First-principles data

formula  case  functional  remark  transition-state energy relative to that on the clean surface, both referenced to the gas phase [eV]
H2O* → OH* + H* on Ru(0001) at a DMPD precoverage of 1.3 nm⁻²  1.59 nm² cell, dmpd: 2,4-dimethylpentadienyl  optB88-vdW//rev-vdW-DF2  the same calculation in rev-vdW-DF2 missed its lab check on clean surfaces' barriers; the clean surface's cell may differ in width  -0.06